DFT results

Q: What does DFT-HSE06 give for Co on Zr's site in monoclinic ZrO2 (space group P21/c) (charge -2, spin 3/2, about C1 symmetry, nucleus: Zr with 7 O at 1.97 to 2.34 Å, 3.85 Å from the atom with the most spin) (remark: hardly checked against measurements for such a metal; the isotropic part is numerically unsure by about 3 MHz; the isotropic part lacks core polarization)?
A: The isotropic ⁹¹Zr hyperfine coupling a is -2.00 MHz.